FePt2Mn in Pmmm by DFT (r2SCAN) (remark: not the ground state) => orbital moment of the most magnetic element 0.014 μB, Poisson's ratio (Hill average) 0.311, longitudinal speed of sound in a polycrystal 4.634 km/s, transverse speed of sound in a polycrystal 2.427 km/s, elastic Debye temperature 331.6 K
ZrFe₂In in P4/mmm by DFT (PBEsol) => orbital moment of the most magnetic element 0.027 μB
gamma-MnS in P6₃mc, at 1.5 GPa by DFT (PBEsol) (remark: not the ground state) => orbital moment of the most magnetic element 0.006 μB
Co3Pt in P-6m2 by DFT (PBEsol) => orbital moment of the most magnetic element 0.086 μB
Mg₆MnO₈ in Fm3̄m, +1% uniaxial strain along [001], other dimensions held by DFT (PBEsol) (remark: doubtful: the differences between the cells may be largely numerical noise or rounding) => orbital moment of the most magnetic element -0.016 μB
Mn₃Sn in Fm3̄m, -1.5% uniaxial strain along [001] by rVV10 (remark: not the ground state; doubtful) => orbital moment of the most magnetic element 0.022 μB, energy relative to the unstrained cell 0.502 meV/atom, uniaxial stress, positive in tension -1.010 GPa
VFeRhPt in Pmmm, at 6 GPa by DFT (PBEsol) (remark: doubtful) => orbital moment of the most magnetic element 0.055 μB
Pd₆NiBi in P4/mmm, +2% uniaxial strain along [001], other dimensions held by DFT (r2SCAN) (remark: doubtful) => orbital moment of the most magnetic element 0.063 μB, energy relative to the unstrained cell 3.332 meV/atom, uniaxial stress, positive in tension 3.398 GPa
L21 MnFe₂Si, +2% biaxial strain in the (001) plane, other dimensions held by DFT (LDA) => orbital moment of the most magnetic element 0.020 μB, energy relative to the unstrained cell 13.92 meV/atom, mean in-plane stress, positive in tension 10.61 GPa
NbMnAl in P63/mmc by DFT (LDA) => orbital moment of the most magnetic element 0.047 μB, Poisson's ratio (Hill average) 0.335, longitudinal speed of sound in a polycrystal 6.088 km/s, transverse speed of sound in a polycrystal 3.032 km/s, elastic Debye temperature 418.8 K
CoNi₂In₃ in P3̄m1 by DFT (r2SCAN) (remark: doubtful) => orbital moment of the most magnetic element 0.070 μB
MnTeS₂ in R3̄m, +2% biaxial strain in the (0001) plane by DFT (LDA) => orbital moment of the most magnetic element 0.017 μB, energy relative to the unstrained cell 8.051 meV/atom, mean in-plane stress, positive in tension 3.235 GPa
MnPt3Ni4 in P4/mmm, +0.5% biaxial strain in the (001) plane by DFT (r2SCAN) (remark: not the ground state; doubtful) => orbital moment of the most magnetic element 0.010 μB, energy relative to the unstrained cell 0.329 meV/atom, mean in-plane stress, positive in tension 0.920 GPa
1T-VTe₂, +1.5% biaxial strain in the (0001) plane by rev-vdW-DF2 => orbital moment of the most magnetic element -0.013 μB, energy relative to the unstrained cell 1.958 meV/atom, mean in-plane stress, positive in tension 0.679 GPa
MnFe₅Cd₄ in P4/mmm by DFT (LDA) => orbital moment of the most magnetic element 0.061 μB, Poisson's ratio (Hill average) 0.329, longitudinal speed of sound in a polycrystal 5.037 km/s, transverse speed of sound in a polycrystal 2.542 km/s, elastic Debye temperature 356.6 K
VMnCoNi in Pmmm by DFT (PBEsol) (remark: doubtful) => orbital moment of the most magnetic element 0.014 μB, shear modulus (Hill average) 124.1 GPa, Young's modulus (Hill average) 314.2 GPa, Poisson's ratio (Hill average) 0.266, longitudinal speed of sound in a polycrystal 6.744 km/s, transverse speed of sound in a polycrystal 3.806 km/s
MnCoPtAl in F-43m, +1% biaxial strain in the (110) plane by DFT (LDA) => orbital moment of the most magnetic element 0.048 μB
TaRuCoGa in F4̄3m, +2% biaxial strain in the (111) plane by DFT (PBEsol) => orbital moment of the most magnetic element 0.039 μB, energy relative to the unstrained cell 13.50 meV/atom, mean in-plane stress, positive in tension 7.913 GPa
Co₄Pt₅Cu in P4/mmm by DFT (LDA) => orbital moment of the most magnetic element 0.079 μB, Poisson's ratio (Hill average) 0.301, longitudinal speed of sound in a polycrystal 5.075 km/s, transverse speed of sound in a polycrystal 2.710 km/s, elastic Debye temperature 386.6 K
Fe₂Co in P3̄m1, -2.4% biaxial strain in the (0001) plane by DFT (PBEsol) => orbital moment of the most magnetic element 0.049 μB, energy relative to the unstrained cell 18.92 meV/atom, mean in-plane stress, positive in tension -11.50 GPa
full-Heusler Co₂MnGa, -2.4% uniaxial strain along [110], other dimensions held by DFT (PBEsol) => orbital moment of the most magnetic element 0.016 μB, energy relative to the unstrained cell 8.329 meV/atom, uniaxial stress, positive in tension -10.21 GPa
CaCrRh₂ in P4/mmm by DFT (PBEsol) => orbital moment of the most magnetic element 0.026 μB
MnPd₅Si in P4/mmm by DFT (PBEsol) => orbital moment of the most magnetic element 0.013 μB, Poisson's ratio (Hill average) 0.328, longitudinal speed of sound in a polycrystal 5.258 km/s, transverse speed of sound in a polycrystal 2.661 km/s, elastic Debye temperature 363.4 K
L12 PtNi3 in Pm-3m, -1% biaxial strain in the (111) plane by WC => orbital moment of the most magnetic element 0.023 μB